Calculated properties

N-adatom 2×2 surface of AlN(0001), covered with H, reaction GeH4(g) + H* → GeH3* + H2(g) (exchange with a surface group; the molecule's H atom bonds to the surface group's H atom, and the rest of the molecule stays on the surface) at a surface N adatom, in-plane supercell area 1.00 nm² by RPBE//r²SCAN+rVV10 (remark: not checked against measurements; other bonds change too; the product isn't quite the equation's) → reaction energy from separated reactants to separated products 2.51 eV, product desorption energy 0.01 eV
otherwise H-covered diamond(001)-2×1, reaction C2H5* → H* + C2H4(g) (β-hydride elimination; the group's β H atom goes to the C atom that bore the alkyl) at the two atoms of one dimer (C-C2H5 and C-H), in-plane supercell area 1.01 nm² by ωB97M-V//r²SCAN+rVV10 (remark: not checked against measurements) → ΔE to the non-interacting products (reaction energy) 1.05 eV
amorphous Ta2O5 with 4.7 OH/nm², reaction O-H* + O-Zr(C5H5)(NMe2)2* → (O)2Zr(C5H5)(NMe2)* + HNMe2 (later ligand exchange; following O-H* + ZrCp(NMe2)3 → O-Zr(C5H5)(NMe2)2* + HNMe2; the grafted Zr is bonded to one O of the surface; one surface proton has also moved), in-plane supercell area 1.27 nm² by r²SCAN+rVV10 (remark: not checked against measurements; one patch of a glass that a learned potential made; the starting surface has a lower form) → ΔE to the non-interacting products (reaction energy) -0.09 eV, reaction energy to the separated products at the best site found -0.45 eV, ΔEr to the adsorbed product state, prior to desorption -1.03 eV, product desorption energy 0.93 eV
bond scission step c-[C(CH3)(SiI2)CHCHCHCH]* → c-[C(CH3)(SiI)CHCHCHCH]* + I* on the Sc/Si termination of ScSi(010) (lattice constants c < a < b) by r²SCAN+rVV10//rev-vdW-DF2 (remark: not checked against measurements; a pose with a barely broken bond is lower) → energy change of the surface reaction, each species adsorbed on its own -0.78 eV
the reaction AlH3Cl* → AlH2Cl* + H* on Al/Ru-terminated RuAl(110) by optB88-vdW//rev-vdW-DF2 (remark: this method puts whole depositions too far uphill) → energy change of the surface reaction, each species adsorbed on its own -1.06 eV
otherwise adsorbate-free InP(110) surface, reaction AsH2* → AsH* + H* (decomposition of an adsorbed fragment; the group's H moves to a surface P atom that is three or more bonds from its site) at two bonded surface atoms (In-AsH2 and P-H), in-plane supercell area 1.47 nm² by ωB97M-V//r²SCAN+rVV10 (remark: not checked against measurements) → reaction energy 0.77 eV
the reaction Ni(iPr-amd)2* → Ni(CH3CH(CH3)NC(CH3)NC(CH3)CH3)(iPr-amd)* + H* on Al-terminated Ni2Al3(10-11), iPr-amd: N,N'-diisopropylacetamidinate by RPBE//rev-vdW-DF2 (remark: this method puts whole depositions too far uphill) → energy change of the surface reaction, each species adsorbed on its own -0.10 eV
the reaction cyclo[C(CHO)CHCHCHCH]* + O* → cyclo[C(CO)CHCHCHCH]* + OH* on Pt(111) by RPBE//rev-vdW-DF2 (remark: not checked against measurements) → energy change of the surface reaction, each species adsorbed on its own -0.73 eV
cyclo[C(CH2CH3)(SiCl2)CHCHCHCH]* + * → cyclo[C(CH2CH3)(SiCl)CHCHCHCH]* + Cl* on Ni/Si-terminated NiSi(010), Miller indices referred to axes with b < a < c by rev-vdW-DF2 (remark: not checked against measurements) → energy change of the surface reaction, each species adsorbed on its own -0.11 eV
Co(CH3CH(CH3)NC(CH3)NC(CH3)CH3)* dissociating to Co* + CH3CH(CH3)NC(CH3)NC(CH3)CH3* on CoSi(100) terminated by both Co and Si by RPBE//rev-vdW-DF2 (remark: this method puts whole depositions too far uphill) → energy change of the surface reaction, each species adsorbed on its own 0.60 eV
SnO2(110) (rutile, P4_2/mnm, clean surface), etch step *Sn + *OH + HBr(g) → *Sn-Br + H2O(g) (HBr turning OH into H2O; once the site has reacted with 1 HBr), A_cell = 1.29 nm² by HSE06-D3(BJ)//r²SCAN+rVV10 (remark: not checked against measurements; sensitive to the slab's thickness) → reaction energy from separated reactants to separated products 0.72 eV, overall reaction energy at the best site identified (reactants and products both separated) -0.11 eV, final-state energy relative to the separated reactants (products still adsorbed) -1.34 eV
SiH3CH3* → SiH2CH3* + H* on Mo3Si(110), Si-terminated, 7.4 CH3 nm⁻² precoverage, slab cell with a surface area of 1.35 nm² by r²SCAN+rVV10//rev-vdW-DF2 (remark: not checked against measurements; the layer rearranges into a higher form than its reference, and a lower one may exist; the layer rearranges into a lower form than its reference; the layer has a lower arrangement that the search missed) → energy change of the surface reaction, each species adsorbed on its own -0.40 eV
elementary step CH3NCH* → CH3N* + CH* over Al/Cu-terminated CuAl2(101) (θ phase) by RPBE//rev-vdW-DF2 (remark: not checked against measurements) → energy change of the surface reaction, each species adsorbed on its own -0.09 eV
AlCl2* + CuI* → AlCl2I* + Cu* on Al/Cu-terminated η2-CuAl(001) (b < c < a setting) by optB88-vdW//rev-vdW-DF2 (remark: this method puts whole depositions too far uphill) → energy change of the surface reaction, each species adsorbed on its own 0.23 eV
amorphous InGaZnO4 with 6.9 OH/nm², reaction O-In(acac)2* + H2O → O-In(OH)(acac)* + Hacac (co-reactant's ligand exchange; following O-H* + In(acac)3 → O-In(acac)2* + Hacac; the grafted In is bonded to two O of the surface), in-plane supercell area 1.16 nm² by RPBE//r²SCAN+rVV10 (remark: not checked against measurements; one patch of a glass that a learned potential made) → ΔE_rxn from the separated reactants to the separated products, at the most favourable site found -0.72 eV
Re(0001) with 8.6 F/nm² on the terrace, etch step *ReF4 + *F → ReF5(g) (the Re is an adatom, and takes F from the terrace), 1.05 nm² slab cell by RPBE//r²SCAN+rVV10 (remark: not checked against measurements; the reference surface relaxed to a lower form; the surface rearranged as it relaxed) → reaction energy with the products still adsorbed 0.09 eV
(110)-oriented rutile TiO2 with a bare surface, etch step *OH + *OH → *O + H2O(g) (H2O forming from OH and a neighbouring OH; once the site has reacted with 2 HCl), 1.15 nm² slab cell by ωB97M-V//r²SCAN+rVV10 (remark: not checked against measurements; other bonds change too; sensitive to the slab's thickness; the initial surface may have a lower form) → reaction energy to the separated products, at the best site found 1.60 eV
the reaction HfH(NH2)CpCl2* → HfH(NH2)Cl2* + (Cp)* on Hf/N-terminated HfN(100) by rev-vdW-DF2 (remark: this method puts whole depositions too far uphill) → energy change of the surface reaction, each species adsorbed on its own -0.28 eV
reaction Ti(N(CH3)2)Cl2* → TiCl2* + N(CH3)2* on Si-terminated C49-TiSi2(021) (axes a < c < b) by r²SCAN+rVV10//rev-vdW-DF2 (remark: this method puts whole depositions too far uphill) → energy change of the surface reaction, each species adsorbed on its own -0.47 eV
bare cubic TaN(100), distorted, etch step Cl2(g) → 2 Cl (each on 1 Ta) (Cl2 breaking its Cl-Cl bond), 1.54 nm² slab cell by r²SCAN+rVV10 (remark: not checked against measurements; its electronic state is in doubt; the ideal slab's distortion is peculiar to this cell) → E(product) − E(separated reactants) -6.19 eV
the reaction Co(CH2CHCH2)* → Co* + CH2CHCH2* on Co/Si-terminated CoSi2(110) by rev-vdW-DF2 (remark: this method puts whole depositions too far uphill) → energy change of the surface reaction, each species adsorbed on its own -0.41 eV
reaction CH3NC(CH3)NC* + O* → CH2NC(CH3)NC* + OH* on the Co(0001) surface by rev-vdW-DF2 (remark: not checked against measurements) → energy change of the surface reaction, each species adsorbed on its own 0.32 eV
the reaction OH* → H* + O* on Si-terminated tetragonal WSi2(112) precovered with 14.5 O per nm², 1.24 nm² cell by rev-vdW-DF2 (remark: not checked against measurements; the surface itself rearranges; the layer rearranges into a higher form than its reference, and a lower one may exist; the layer rearranges into a lower form than its reference; the layer has a lower arrangement that the search missed; may include a further rebuilding of the surface) → energy change of the surface reaction, each species adsorbed on its own 0.00 eV
conversion of surface-bound cyclo[CCCH2CH2CCH(O)CH2CH2] to cyclo[CCCH2CH2CH(O)CCH2CH] by O adatoms, with OH* as co-product, on Ir(100) by rev-vdW-DF2 (remark: not checked against measurements) → energy change of the surface reaction, each species adsorbed on its own -0.29 eV